formula & symmetry & case & functional & result \\
\hline
In$_{2}$ICl & C2/m, No. 12 & - & r²SCAN & density of states within about 0.4 eV of the Fermi energy 0.056 states/eV per atom \\
B$_{2}$AsSb & P$\bar{4}$m2, No. 115 & uniaxial strain ∥ [001]: -0.75% & DD-r2SCANH & calculated E$_{g}$ (direct) 1.431 eV \\